Simulation summary

GGA-PBE run on SnGe (P63mc) finished: D_calc = 5.302 g/cm3, mean distance to the closest neighbouring atom = 2.686 Å, cell parameter a = 4.383 Å, lattice parameter c = 7.204 Å, ⟨d⟩ from the Sn site to its 4 NNs = 2.690 Å
GGA-PBEsol run on InAl5N6 (P3m1), at 5 GPa finished: volume = 11.0 Å3/atom